Calculated properties

CaPdS2O [Cmcm, no. 63] by r²SCAN+D3(BJ)-ATM -> density of electronic states g(E) within roughly 0.2 eV on either side of the Fermi level 0.430 states/eV per atom
RuPdSb (ruthenium palladium antimonide) [F-43m, no. 216] by WC -> density of electronic states g(E) within roughly 0.2 eV on either side of the Fermi level 0.611 states/eV per atom, mean carrier speed at the Fermi energy 4.933 10⁵ m/s
intermetallic TiNb [Pmm2, no. 25] by r²SCAN -> density of electronic states g(E) within roughly 0.2 eV on either side of the Fermi level 1.714 states/eV per atom
anti-CdI2-type Ti2O, +1% uniaxial strain along [0001] by LDA -> density of electronic states g(E) within roughly 0.2 eV on either side of the Fermi level 0.372 states/eV per atom, mean carrier speed at the Fermi energy 3.763 10⁵ m/s
Ti2MoRh [Fm-3m] by LAK -> density of electronic states g(E) within roughly 0.2 eV on either side of the Fermi level 0.881 states/eV per atom, mean carrier speed at the Fermi energy 3.787 10⁵ m/s
intermetallic Ir7Ni3 [C2/m, no. 12], +0.75% biaxial strain in the (001) plane by r²SCAN -> density of electronic states g(E) within roughly 0.2 eV on either side of the Fermi level 1.034 states/eV per atom, DOS spin polarization near E_F -9.88 %, largest local magnetic moment (spin contribution) 0.773 μB
Ca2TaTiO6 (calcium tantalum titanium oxide) [R3, no. 146] by HSE -> density of electronic states g(E) within roughly 0.2 eV on either side of the Fermi level 0.218 states/eV per atom
intermetallic Ni2AuSn [Amm2, no. 38] by HSE -> density of electronic states g(E) within roughly 0.2 eV on either side of the Fermi level 0.344 states/eV per atom